Simulation summary

slab of Si0.5Ge0.5(100)-(2×1) with one H at each end of every surface dimer, recoil ejection of GeH from the surface, kick along the outward normal to the group GeH as a whole, which has 2 Ge-Ge and 1 Ge-Si bonds to the surface and whose Ge lies 1.45 Å below the highest atom, 1.22 nm² cell at 0 K, one trajectory after a recoil of 8.735 eV | r2SCAN molecular dynamics | net rise of the GeH over the first 118.23 fs 3.51 Å | net rise of the GeH over the first 149.83 fs 4.00 Å | net rise of the GeH over the first 194.9 fs 4.51 Å
H-terminated Ge(110) (one H per surface Ge atom), recoil ejection of GeH from the surface, T = 0 K, supercell area 1.36 nm², one trajectory following a 8.827 eV outward normal recoil of the whole GeH species, with its Ge atom 1.26 Å deeper than the topmost atom and 3 Ge–Ge bonds to the surface | r2SCAN molecular dynamics | net rise of the GeH over the first 10.6 fs 0.500 Å | net rise of the GeH over the first 22.31 fs 1.01 Å | net rise of the GeH over the first 35.15 fs 1.51 Å | net rise of the GeH over the first 50.46 fs 2.00 Å | net rise of the GeH over the first 70.26 fs 2.53 Å | net rise of the GeH over the first 92.3 fs 3.00 Å